Calculated properties

Task: estimate the vdW-DF-C09 result for Ti2PtSe6 [No. 12].
Answer: DOS within ~0.2 eV of E_F 0.199 states/eV per atom

Q: What does LAK give for RhCu5 [No. 123]?
A: The DOS within ~0.2 eV of E_F is 0.616 states/eV per atom.

Task: estimate the N12 result for Y3CoAl3Si2 [No. 189] (applied [0001]–[1-100] shear of +4.5%).
Answer: DOS within ~0.2 eV of E_F 0.288 states/eV per atom, ΔE vs. the undeformed cell 13.75 meV atom⁻¹ and σ_shear 5.404 GPa

Q: What does HSE06+D3 give for CHN [No. 107] (external pressure of 4 GPa)?
A: The lowest Γ-point phonon frequency excluding acoustic modes (imaginary reported as negative) is 282.1 cm-1.

Task: estimate the HSE12 result for C20H8N2S4 [No. 4] (external pressure of 6 GPa).
Answer: computed VBM–CBM gap 2.2 eV

Q: What does DFT (PBEsol) give for PdAl2 [No. 225]?
A: The a-axis lattice constant is 5.895 Å, the ρ is 5.201 g/cm³ and the ⟨d_NN⟩ is 2.552 Å.

Task: estimate the DFT (PBEsol) result for K2MgCl2I2 [No. 139] (external pressure of 1.5 GPa).
Answer: volume per atom 29 Å³ per atom

Task: estimate the HISS result for TaCo2 [Fd-3m] (+1.5% biaxial strain in the (001) plane, other dimensions held).
Answer: computed VBM–CBM gap 0.0 eV